Calculated properties

At the r2SCAN with semicore states level, an O atom (bonded to 1 In and 2 Ga at 1.87 to 2.18 Å) in a-In-Ga-O (cation ratio In:Ga = 1:1) (defect-free, melt-quenched sample 7) (remark: such values missed their lab check; a learned potential made the glass; the sign means little, as η is near 1) shows a quadrupole coupling C_Q of ¹⁷O of -4.49 MHz.
At the r2SCAN on r2SCAN+rVV10 geometries level, intact adsorbed AlMe3 on OH/H-terminated AlN(10-10) (one OH on each top-layer Al, one H on each top-layer N) (surface concentration Γ = 1.08 nm⁻²) (remark: the surface is metastable, as it has a lower form) shows a shift of the vacuum level by the adsorbate (relative to the adsorbate-free surface) of 0.83 eV.
At the r²SCAN level, a pair made of copper at an interstitial site and a carbon atom occupying an oxygen lattice site in alpha-quartz SiO<sub>2</sub> (total spin moment of 1 μB in the 0 charge state and 0 μB in the -1 charge state, with a metastable structure in the -1 charge state) (remark: such values missed their lab check) shows a relaxation energy (charge 0, from the geometry of charge -1) of 1.02 eV, a Huang Rhys factor (charge 0, from the geometry of charge -1) of 22, an effective phonon energy (charge 0, along the 0/-1 configuration coordinate) of 35 meV, a relaxation energy (charge -1, from the geometry of charge 0) of 0.98 eV, a Huang Rhys factor (charge -1, from the geometry of charge 0) of 21 and an effective phonon energy (charge -1, along the 0/-1 configuration coordinate) of 34 meV.
At the HSE06 ΔSCF on r2SCAN+rVV10 geometries level, a surface In atom (bonded to 5 O; 1.3 Å below the adsorbate-free surface's top heavy atom) beside reacted SiMe3Cl (split into C3H9Si (on O) and Cl (on In)) on hydroxylated bixbyite In2O3(111), with 3.4 bridging OH per nm² (coverage 0.56 per nm²) (remark: its lab check passed, but had no case like this; other products may be lower) shows a core-level In 3d5/2 binding-energy shift (relative to the substrate's own line) of 0.27 eV.
At the r²SCAN level, a pair made of a zirconium atom occupying a hafnium lattice site and a strontium atom occupying a hafnium lattice site in monoclinic HfO<sub>2</sub> in P2<sub>1</sub>/c, no. 14 (charge state -2) shows a Bader charge of O (one atom 0.8 Å from the defect's centre) of -1.28 e, a Bader charge of O (one atom 2.5 Å from the defect's centre, the lower in value of 2 sorts there) of -1.36 e, a Bader charge of O (mean over 2 atoms 2.5 Å from the defect's centre, the higher in value of 2 sorts there) of -1.29 e, a Bader charge of Hf (one atom 2.7 Å from the defect's centre) of 2.63 e, a Bader charge of O (one atom 2.9 Å from the defect's centre) of -1.36 e and a Bader charge of O (one atom 3.0 Å from the defect's centre) of -1.30 e.
According to PBEsol on r2SCAN geometries, the recoil ejection of SiBr3 from the surface of initially bare Si(100), with buckled dimers (p(2×2)), then modified (added Br: 13.5 per nm²) (kick along the outward normal to the group SiBr3 as a whole, which has 1 Si-Si bond to the surface and whose Si lies 2.04 Å below the highest atom, 1.18 nm² cell at 0 K) (remark: the same calculation in r2SCAN missed its lab check on differences between elements' cohesive energies) has a frozen-atom removal energy (to take neutral SiBr3 far away with every atom frozen) of 2.54 eV.
According to optB88-vdW//rev-vdW-DF2, H<sub>2</sub>O(a) → OH(a) + H(a) on Rh(211) precovered with 1.7 hexafluoroacetylacetonato ligands/nm² (1.78 nm² cell, hfac: hexafluoroacetylacetonate) (remark: not checked against measurements; the layer rearranges into a lower form than its reference; the layer has a lower arrangement that the search missed; the search may have missed a lower arrangement of the layer) has a reaction energy (each species adsorbed separately) of -0.06 eV.
According to harmonic transition-state theory on RPBE//rev-vdW-DF2, the reaction Ni(CH2CHCH2)(Cp)* → Ni(CH2CHCH2)* + (Cp)* on Si-terminated NiSi2(111) precovered with 2.6 N(CH3)2 per nm² (slab cell with a surface area of 1.15 nm²) (remark: may be too fast, as any rise to the separated fragments isn't counted; the reactant is unbound in this method, so this means little) has a log10 of the forward rate constant in s⁻¹ (200 °C) of 7.9, a log10 of the forward rate constant in s⁻¹ (300 °C) of 8.9 and a log10 of the forward rate constant in s⁻¹ (400 °C) of 9.5.
At the PBEsol level, wz-ZnO with a cation-site Be concentration of 8.33% ((0001) film, +2% biaxial strain, one Zn<sub>44</sub>Be<sub>4</sub>O<sub>48</sub> SQS, lowest-barrier unconstrained switching path found, 48 f.u.) (remark: not checked against measurements) shows a switching barrier of 49.0 meV per formula unit.
At the harmonic transition-state theory on r2SCAN+rVV10//rev-vdW-DF2 level, the dissociation of adsorbed HCHO into adsorbed CH<sub>2</sub> and O on F-precovered Mo(110) (10.7 F atoms per nm²) (slab cell with a surface area of 1.12 nm²) (remark: the same calculation in rev-vdW-DF2 missed its lab check on clean surfaces' barriers; the layer has a lower arrangement that the search missed; the layer rearranges into a higher form than its reference, and a lower one may exist; any barrier to entering the layer is left out) shows a log10 of the reaction probability per collision from the gas (300 °C, if the layer doesn't block it) of 0.0.
At the HSE06 level, a manganese atom occupying a silicon lattice site in sinoite (Si<sub>2</sub>N<sub>2</sub>O) (charge +1, spin 1, about C1 symmetry, nucleus: Mn with 1 O at 1.68 Å and 3 N at 1.75 to 1.76 Å, part of the defect and with the most spin) shows a net spin on the atom (in its Voronoi cell) of 1.930 electrons, a net s spin on the atom (in its PAW sphere) of 0.011 electrons, a net p spin on the atom (in its PAW sphere) of 0.002 electrons and a net d spin on the atom (in its PAW sphere) of 1.900 electrons.
According to HSE06, a pair made of a scandium atom occupying a hafnium lattice site and a nitrogen atom occupying an oxygen lattice site in HfZrO<sub>4</sub> in Pc, no. 7 (polar orthorhombic phase, Hf and Zr in alternate (001) planes, charge +1, spin 1/2, on the O site with 2 Hf and 1 Zr at a mean 2.11 Å, about C1 symmetry, nucleus: N with 1 O at 1.39 Å, 1 Sc at 2.08 Å and 1 Zr at 2.21 Å, part of the defect and with the most spin) has a principal ¹⁴N hyperfine value (smallest in size) of -9.39 MHz, a principal ¹⁴N hyperfine value (middle in size) of -12.0 MHz, a principal ¹⁴N hyperfine value (largest in size) of 108 MHz and a core-polarization part of the isotropic ¹⁴N hyperfine coupling of -39.7 MHz.
According to harmonic transition-state theory on r2SCAN+rVV10//rev-vdW-DF2, the reaction Cu(hfac)(vtms)* → Cu(vtms)* + hfac* on Al-terminated θ-CuAl2(001) precovered with 13.7 H per nm² (1.83 nm² cell, hfac: hexafluoroacetylacetonate, vtms: vinyltrimethylsilane, SiC5H12) (remark: the same calculation in rev-vdW-DF2 missed its lab check on clean surfaces' barriers; the surface itself rearranges; the layer rearranges into a higher form than its reference, and a lower one may exist; it may split as it lands; may include a further rebuilding of the surface; may be too fast, as any rise to the separated fragments isn't counted) has a log10 of the forward rate constant in s⁻¹ (200 °C) of 11.8, a log10 of the forward rate constant in s⁻¹ (300 °C) of 12.0 and a log10 of the forward rate constant in s⁻¹ (400 °C) of 12.1.
According to PBEsol, the band of the C-O stretch of CO bonded to W (the lower in wavenumber of 2 such; 2 modes per cell) at the reacting site before the step W(CO)5* → W(CO)4* + CO* (earlier: W(CO)6 dissociates at its bond to CO) on clean Ru(0001) surface (1.0 nm² per periodic cell) (remark: such values missed their lab check in r2SCAN+rVV10) has a harmonic wavenumber (intensity-weighted mean) of 2019 cm-1.
At the RPBE on r2SCAN geometries level, an iron atom occupying a scandium lattice site in ScAl in Pm-3m, no. 221 (remark: not checked against measurements; may not be converged with the cell's size) shows a solution energy (against bulk Fe and bulk Sc) of 1.19 eV.
According to PBEsol on HSE06 geometries, a ruthenium atom occupying an aluminum lattice site in alpha-Al<sub>2</sub>O<sub>3</sub> in R-3c, no. 167 (charge +1, spin 1, about C1 symmetry, nucleus: Al with 6 O at 1.83 to 2.00 Å, 2.85 Å from the atom with the most spin) has a quadrupole coupling eQVzz/h of ²⁷Al of -2.28 MHz and a net spin on the atom (in its Voronoi cell) of 0.003 electrons.
At the DLPNO-CCSD(T)/CBS//B3LYP-D4 plus ωB97M-V/SMD solvation level, the aqueous Si-Si cleavage reaction between HF and the Si(OH)<sub>3</sub>-SiH<sub>2</sub>F cluster model of silicon (3 additional explicit water molecules, 1 M etchant, associative mechanism) (remark: this method missed its lab check) shows a Gibbs energy of the product complex relative to the separated reactants (25 °C) of -123.3 kJ/mol.
At the r²SCAN level, CoAl in Pm-3m (in tension along [110], other stresses relaxed) (remark: not checked against measurements; run without spin, though a magnetic state lies lower at the highest stress; in r2SCAN an instability sets in before the peak) shows an engineering tensile strain at the peak stress of 25 %.
According to HISS, a magnesium atom occupying a zirconium lattice site in monoclinic ZrO<sub>2</sub> in P2<sub>1</sub>/c, no. 14 (spin state with total moment 2 μB for defect charge +2 and 1 μB for defect charge +1) (remark: the same atoms are lower as another defect; such values missed their lab check) has a relaxation energy (charge +2, from the geometry of charge +1) of 1.07 eV, a Huang Rhys factor (charge +2, from the geometry of charge +1) of 26, an effective phonon energy (charge +2, along the +2/+1 configuration coordinate) of 35 meV, a relaxation energy (charge +1, from the geometry of charge +2) of 1.46 eV, a Huang Rhys factor (charge +1, from the geometry of charge +2) of 35 and an effective phonon energy (charge +1, along the +2/+1 configuration coordinate) of 37 meV.
At the harmonic transition-state theory on rev-vdW-DF2 level, the reaction SiH3N(CH3)2* → N(CH3)2* + SiH3* on Si-terminated TaSi2(10-12) precovered with 3.9 N(CH3)2 per nm² (slab cell with a surface area of 1.53 nm²) (remark: this method missed its lab check on clean surfaces' barriers; an adsorbed state may be short-lived; it may split as it lands; the barrier may be far too high, as the path may not begin at the reactant's lowest pose; the layer rearranges into a higher form than its reference, and a lower one may exist; a lower path, on which other bonds change too, may exist; may be too fast, as any rise to the separated fragments isn't counted) shows a log10 of the forward rate constant in s⁻¹ (200 °C) of -1.5, a log10 of the forward rate constant in s⁻¹ (300 °C) of 0.5 and a log10 of the forward rate constant in s⁻¹ (400 °C) of 1.8.
According to r²SCAN, Re migration by the interstitial mechanism in Ta2C in P-3m1 (remark: not checked against measurements) has a migration barrier (within the (001) plane) of 2.71 eV, a upper bound on the migration barrier (in all three dimensions) of 3.75 eV and a solution energy at the highest saddle (against bulk Re) of 10.20 eV.
According to HISS, an S vacancy with added O near the interface of amorphous Al2O3 on monolayer MoS2 (1.5 Å into the monolayer MoS2 from interface 1) (remark: one site in one model; not checked against measurements) has a binding energy (positive if bound) relative to a free O atom (charge 0 before and after) of 6.67 eV, a binding energy (positive if bound) relative to a free O atom (Fermi level at the VBM of monolayer MoS2) of 6.60 eV, a binding energy (positive if bound) relative to a free O atom (Fermi level at mid-gap of monolayer MoS2) of 6.67 eV and a binding energy (positive if bound) relative to a free O atom (Fermi level at the CBM of monolayer MoS2) of 5.50 eV.
At the TASK on r2SCAN geometries level, Mo-doped In<sub>2</sub>O<sub>3</sub> (Ia-3, 6.25% of In sites substituted, 1.9×10²¹ cm⁻³) (neutral impurity under periodic boundary conditions, site surrounded by 6 O, site-symmetry group -3, cell held at the undoped r2SCAN lattice, without spin-orbit coupling) (remark: not checked against measurements; another form is close in energy, and other methods may prefer it) shows a mean energy of the minority-spin Mo d level in the conduction band (above the valence band edge) of 6.33 eV, a bottom of the minority-spin Mo d level in the conduction band (above the valence band edge) of 5.93 eV, a top of the minority-spin Mo d level in the conduction band (above the valence band edge) of 7.29 eV, a filling of the minority-spin Mo d level in the conduction band of 0.0 % and a share on Mo of the minority-spin Mo d level in the conduction band of 57 %.
At the HSE06 level, a chromium atom occupying a lanthanum lattice site in hexagonal La<sub>2</sub>O<sub>3</sub> (charge -1, spin 2, about C1 symmetry, nucleus: Cr with 4 O at 2.00 to 2.11 Å, part of the defect and with the most spin) (remark: transition-metal guests' couplings missed their lab check; the orbital term is left out, and may be large) shows an isotropic ⁵³Cr hyperfine coupling a of 1.86 MHz and an axial ⁵³Cr hyperfine coupling b (A∥ = a + 2b) of -4.11 MHz.
At the PBEsol ΔSCF on r2SCAN+rVV10 geometries level, a C atom (in C2H6N; bonded to 3 H and N; one of 2 alike) of the adsorbed product of the step Zr(NMe2)4 → Zr(NMe2)3* + NMe2* on clean (10-10) surface of wurtzite ZnO (surface concentration Γ = 0.75 nm⁻²) (remark: not checked against measurements; the product may have lower forms) shows a core-level C 1s binding-energy shift (relative to C bonded to 3 H and N in gaseous Zr(NMe2)4, a mean over 8 such atoms) of -0.67 eV.
At the optB88-vdW//rev-vdW-DF2 level, Si<sub>3</sub>H<sub>8</sub> adsorbed on silicon-terminated RhSi(011) with the MnP structure (lattice axes b < a < c) and a precoverage of 12.6 Si per nm² (slab cell with a surface area of 1.58 nm²) (remark: the same calculation in rev-vdW-DF2 missed its lab check on clean surfaces; the search may have missed a lower arrangement of the layer) shows an adsorption energy (negative if bound) of -0.69 eV.
At the r²SCAN level, As-doped CdTe (F-43m, 2.3×10²⁰ cm⁻³, 1.56% of Te sites substituted) (periodic neutral dopants, pristine r2SCAN+rVV10 cell) (remark: the same calculation in HSE06 missed its lab check) shows a change from spin-orbit coupling in the optical effective mass (undoped host with as many holes in rigid bands) of 2 %.
At the r2SCAN-D4/SMD//B3LYP-D4 with 12 explicit outer waters level, C<sub>5</sub>H<sub>8</sub>O<sub>2</sub> binding to [Hf(C<sub>5</sub>H<sub>7</sub>O<sub>2</sub>)(OH)(H<sub>2</sub>O)<sub>4</sub>]²⁺ in water (giving [Hf(C<sub>5</sub>H<sub>7</sub>O<sub>2</sub>)<sub>2</sub>(H<sub>2</sub>O)<sub>4</sub>]²⁺ + H<sub>2</sub>O) (ligand, in any protonation state: acetylacetonate) (remark: not checked against measurements, and ωB97M-V/SMD's mean absolute error on binding constants is 2.5 log units) shows a log10 of the equilibrium constant at 25 °C of 4.9.
According to r2SCAN-D4//ωB97X-D3(BJ), the gas-phase ion-pair formation e⁻ + TeMe(NEt2) → Te(NEt2)⁺ + CH3⁻ + e⁻ (remark: not checked against measurements; a ground state's spin is unsure) has a thermochemical threshold energy at 0 K of 9.14 eV.
According to r²SCAN, α-Ga<sub>2</sub>O<sub>3</sub> (R-3c) doped with Mo on 3.12% of the Ga sites (1.3×10²¹ cm⁻³) (periodic dopants in the neutral charge state, lattice vectors of the r2SCAN-relaxed undoped host) (remark: not checked against measurements) has a mean linear lattice strain if the cell were freed of 0.274 %, a lattice strain along c if the cell were freed of 0.243 %, a lattice strain perpendicular to c if the cell were freed of 0.289 %, a linear lattice strain per dopant density of 2.11 Å³ and a calculated change in the band gap from the dopants' lattice strain alone of -0.092 eV.
According to RPBE, a single platinum adatom on tantalum (110) subjected to 1.5% in-plane biaxial compression (remark: the same calculation in r2SCAN+rVV10 missed its lab check on metal adatoms) has an adsorption energy from the free atom (negative if bound) of -6.537 eV.
At the ωB97X-D3(BJ) level, the gas-phase reaction between Ta(N(CH<sub>3</sub>)<sub>2</sub>)5 and SiH<sub>2</sub>Cl<sub>2</sub> that forms TaH(N(CH<sub>3</sub>)<sub>2</sub>)4 and SiHCl<sub>2</sub>N(CH<sub>3</sub>)<sub>2</sub> shows a transition-state entropy at 298 K and 1 bar (relative to the separated reactants, singlet path, step 1 of 2) of -203.8 J/(mol K) and a zero-point contribution to the transition-state enthalpy (relative to the separated reactants, singlet path, step 1 of 2) of 10.3 kJ/mol.